| Crystal | System | Functional | Remark | Result |
|---|---|---|---|---|
| 1st TS of Al-P scission in AlP wet etching (etchant HCl, water solvent, cluster model Al(OH)2(H2O)-PH2) | 3 further explicit waters, etchant at 1 mol/L, its parts already together, a path on which the metal first binds the new group; at this point: Al-Cl forms | ωB97M-V/SMD//B3LYP-D4 | - | WBI of the Al–P bond to the leaving group 0.83; IAO-derived charge of the aluminum center 1.28 e; IAO charge on the leaving P -0.35 e; Wiberg bond index of the forming Al–Cl bond 0.21 |
| fourth transition state in the aqueous oxidation of the Al-P bond of AlCl2(H2O)-PH2 (a cluster model of AlP) by H2O2 | 3 further explicit waters, etchant at 1 mol/L, multistep oxidation; at this point: P-O forms, Al-P breaks, O-O breaks and 2 H transfers | ωB97M-V/SMD//B3LYP-D4 | probably too high, as this functional overestimates saddles with a long O-O bond | WBI of the Al–P bond to the leaving group 0.21; IAO-derived charge of the aluminum center 1.13 e; IAO charge on the leaving P 0.37 e |